Relaxed structures from a DFT study of the reaction GaCl3(g) + H* → GaCl2* + HCl(g) (exchange with a surface group; the molecule's Cl atom bonds to the surface group's H atom, and the rest of the molecule stays on the surface) at a surface N atom on H-covered GaN(000-1)

They can include metastable forms and reference structures, such as a clean host or a free molecule. Learned potentials proposed many of the starting structures, and made any amorphous part.

A slab (Cl2Ga49H26N51), relaxed in r2SCAN+rVV10 with the first 45 atoms held:
128
Lattice="11.0051 0 0 -5.5026 9.5307 0 0 0 27.5" pbc="T T F"
H 0.884 0.057 6
H 2.359 0.795 6
H 7.762 2.325 6
H 6.386 3.234 6
H 7.861 3.972 6
H 2.26 5.502 6
H 0.884 6.411 6
H 2.359 7.149 6
H -3.243 8.679 6
N 1.834 0 6.337
N 7.337 3.177 6.337
N 1.834 6.354 6.337
H 7.337 0 6.707
H -0.917 1.588 6.707
H 4.586 1.588 6.707
H 1.834 3.177 6.707
H -0.917 4.765 6.707
H 4.585 4.765 6.707
H -3.668 6.354 6.707
H -0.917 7.942 6.707
H 4.585 7.942 6.707
Ga 1.834 0 8.277
Ga 7.337 0 8.277
Ga -0.917 1.588 8.277
Ga 4.586 1.588 8.277
Ga 1.834 3.177 8.277
Ga 7.337 3.177 8.277
Ga -0.917 4.765 8.277
Ga 4.585 4.765 8.277
Ga -3.668 6.354 8.277
Ga 1.834 6.354 8.277
Ga -0.917 7.942 8.277
Ga 4.585 7.942 8.277
N 3.668 0 8.915
N 9.171 0 8.915
N 0.917 1.588 8.915
N 6.42 1.588 8.915
N -1.834 3.177 8.915
N 3.668 3.177 8.915
N 0.917 4.765 8.915
N 6.42 4.765 8.915
N -1.834 6.354 8.915
N 3.668 6.354 8.915
N -4.585 7.942 8.915
N 0.917 7.942 8.915
Ga 3.673 3.174 10.847
Ga -1.837 6.363 10.845
Ga 3.661 0.001 10.873
Ga 9.17 0 10.856
Ga 0.92 1.577 10.861
Ga 6.42 1.586 10.868
Ga 9.163 3.166 10.86
Ga 0.918 4.766 10.86
Ga 6.423 4.761 10.864
Ga 3.671 6.356 10.858
Ga 0.919 7.946 10.857
Ga -4.582 7.955 10.868
N 1.834 0.004 11.543
N -0.911 1.584 11.514
N 4.585 1.587 11.51
N 1.836 3.17 11.485
N 7.333 3.171 11.51
N -0.928 4.765 11.469
N 4.583 4.766 11.503
N -3.672 6.36 11.494
N 1.837 6.361 11.492
N -0.909 7.945 11.515
N 4.585 7.943 11.511
N 1.834 9.524 11.526
Ga 1.839 3.15 13.418
Ga -0.956 4.759 13.393
Ga 4.592 4.764 13.444
Ga 1.843 6.371 13.421
Ga 7.318 6.367 13.433
Ga 1.832 0.018 13.512
Ga -0.891 1.597 13.465
Ga 4.589 1.576 13.456
Ga 7.331 3.163 13.46
Ga 4.593 7.945 13.452
Ga -0.903 7.952 13.461
Ga 1.829 9.521 13.476
N 0.902 4.767 13.957
N 9.177 0.004 14.12
N 6.412 1.568 14.11
N -1.83 3.173 14.073
N 3.665 3.175 14.097
N 6.424 4.773 14.071
N -1.842 6.361 14.071
N 3.664 6.356 14.097
N 6.41 7.942 14.115
N -1.817 9.525 14.123
N 0.924 1.623 14.172
N 0.93 7.917 14.17
Ga 0.867 4.745 15.825
Ga 9.186 0.015 16.042
Ga 3.636 3.189 16.035
Ga 9.083 3.164 16.031
Ga 6.478 4.696 16.024
Ga 3.647 6.332 16.03
Ga -1.857 6.359 15.988
Ga 3.6 0.003 16.086
Ga 6.44 1.641 16.072
Ga 0.953 7.841 16.136
Ga -4.552 8.029 16.077
Ga 0.994 1.62 16.204
N -0.938 4.763 16.521
N 4.627 4.764 16.58
N 7.327 6.363 16.627
N 1.838 0.022 16.702
N -0.914 1.609 16.672
N 4.573 1.597 16.652
N 7.334 3.165 16.664
N 1.84 6.195 16.74
N -0.914 7.921 16.667
N 4.57 7.931 16.653
N 1.835 9.501 16.672
N 1.84 3.34 16.762
H -0.862 4.765 17.541
H 4.656 4.754 17.602
H -3.649 6.334 17.647
H 7.364 0.014 17.692
H 4.552 1.635 17.672
H 10.028 1.639 17.691
H -0.973 7.878 17.686
H 4.564 7.92 17.674
Ga 1.905 4.771 18.178
Cl 0.166 4.816 19.522
Cl 3.597 4.84 19.566
